DFT results

We ran GGA-PBEsol on FMgPSr (space group P4/nmm, No. 129) and found that its heat of formation is -2.07 eV atom⁻¹.
When Ga2Se2Te (space group I4_1md, No. 109) is calculated with DFT-LDA (remark: doubtful: it includes the strain energy of another functional's geometry), the heat of formation is -0.45 eV atom⁻¹.